DFT results

r²SCAN gives CuIrS2 (P2/m) a calculated lowest direct band-gap energy E_dir of 0.365 eV.

HSE06 gives PbCN2 (Pnma) a calculated lowest direct band-gap energy E_dir of 2.894 eV.